Task: estimate the PET-MAD-S 1.6+D3(BJ) (machine-learned potential) result for In3AlN4 (C2/m) (+1% uniaxial strain along [010]).
Answer: E_strain 1.174 meV/atom and uniaxial stress (tension positive) 3.157 GPa

Q: What does PET-OMat-S (machine-learned potential) give for yttrium hafnate pyrochlore (+1% uniaxial strain along [110])?
A: The E_strain is 0.988 meV/atom and the uniaxial stress (tension positive) is 2.379 GPa.

Q: What does MACE-MPA-0 (machine-learned potential) give for calcite-type zinc carbonate (+1.5% biaxial strain in the (0001) plane)?
A: The E_strain is 3.442 meV/atom and the avg. in-plane stress (+ = tension) is 3.673 GPa.

Task: estimate the Stillinger-Weber (force field) result for Cd5Hg3S7Se (#160) (+4.5% uniaxial strain along [0001]).
Answer: E_strain 14.89 meV/atom and uniaxial stress (tension positive) 4.220 GPa

Task: estimate the MACE-MPA-0+D3(BJ) (machine-learned potential) result for orthorhombic mercuric oxide (+2.25% shear strain between [001] and [100]).
Answer: E_strain 0.221 meV/atom and shearing stress 0.187 GPa

Task: estimate the GGA-PBEsol result for a free-standing 2D crystal of MoSTe (-1.5% biaxial strain in its plane).
Answer: E_strain 6.885 meV/atom and average in-plane stress σ2D (+ tensile, − compressive) -2.236 N/m

Task: estimate the rigid-ion Morse (force field) result for GeSiO4 (#113) (+1.2% biaxial strain in the (100) plane).
Answer: E_strain 4.524 meV/atom and avg. in-plane stress (+ = tension) 6.694 GPa

Q: What does GGA-PBE give for CdHgSTe (#160) (+3% biaxial strain in the (0001) plane)?
A: The E_strain is 11.15 meV/atom and the avg. in-plane stress (+ = tension) is 1.845 GPa.

Q: What does PET-OMat-S (machine-learned potential) give for ThCoGa4 (#63) (-3% uniaxial strain along [001])?
A: The E_strain is 5.504 meV/atom and the uniaxial stress (tension positive) is -3.297 GPa.

Task: estimate the AM05 result for Cd2SeTe (#156) (-2% uniaxial strain along [1-100]).
Answer: E_strain 1.640 meV/atom and uniaxial stress (tension positive) -0.816 GPa

Task: estimate the EAM (force field) result for eta2-AlCu (+4.5% uniaxial strain along [001]).
Answer: E_strain 10.30 meV/atom and uniaxial stress (tension positive) 5.495 GPa

Task: estimate the MACE-MPA-0+D3(BJ) (machine-learned potential) result for Ba3ZrTi2O9 (#65) (+3% uniaxial strain along [100]).
Answer: E_strain 9.143 meV/atom and uniaxial stress (tension positive) 7.057 GPa